Computed values

Formula, System, Method, Remark, Result
a-SiO2-coated a-InGaZnO4, O atom (bonded to 1 O at 1.45 Å and 2 Ga at 2.00 to 2.15 Å; 3.5 Å from the defect's centre; 5.2 Å into the amorphous InGaZnO4 from the interface) at a Ga vacancy with added 2 H (charge +1; 2.1 Å into the amorphous InGaZnO4 from the interface) in a stack, r2SCAN ΔSCF on HSE06 geometries, atoms' shifts narrowly missed their lab check; one small model of the interface; includes a wider rearrangement of the stack; an unsure alignment; atoms move off their sites, "E_B(O 1s, with defect) − E_B(O 1s, same atom without defect) 1.86 eV"
amorphous In-Ga-Zn oxide (In:Ga:Zn = 3:2:1), "O atom (of a hydroxyl; neighbours Ga at 2.04 Å (which has 5 O), In at 2.23 Å (6 O), In at 2.32 Å (6 O); H at 0.969 Å; 0.97 Å from the defect) at interstitial H (charge -1; as a hydroxyl; nearest metals Ga at 2.5 Å, In at 2.7 Å, In at 2.9 Å, In at 2.9 Å and In at 3.0 Å)", LAK ΔSCF on r2SCAN geometries, "a learned potential made the glass; it may ionize in a larger cell; metals trap two of the electrons, and in HSE06 such forms are almost never as stable as charge +1; includes a lasting rearrangement of the glass; without the cell's charged background, about 0.2 eV higher per unit of positive charge", ΔE_B(O 1s) with respect to the pristine-film O average 1.88 eV
clean m-HfO2(-111), "O atom (bonded to C, and to Hf of the surface; O-C 1.27 Å, O-surface Hf 2.20 Å) of intact adsorbed dicobalt hexacarbonyl tert-butylacetylene, θ = 0.76 nm⁻²", HSE06 ΔSCF on r2SCAN+rVV10 geometries, "not checked against measurements; at best metastable, as a reacted form is lower", core-level O 1s binding-energy shift (relative to O bonded to C in gaseous CCTBA) -3.06 eV
non-crystalline In–Ga–Zn oxide with [In]:[Ga]:[Zn] = 3:1:1, "O atom (neighbours Ga at 1.88 Å (which has 4 O), In at 2.16 Å (5 O), In at 2.19 Å (3 O), In at 2.40 Å (6 O); 2.51 Å from the defect) at an O vacancy holding two H (charge 0; as two H on metals; the missing O was bonded to 2 In and 1 Ga; nearest metals In at 1.8 Å, Ga at 2.0 Å, In at 2.9 Å, Zn at 3.1 Å and In at 3.3 Å)", LAK ΔSCF on r2SCAN geometries, not checked against measurements; a learned potential made the glass; includes a lasting rearrangement of the glass, ΔE_B(O 1s) with respect to the pristine-film O average 0.77 eV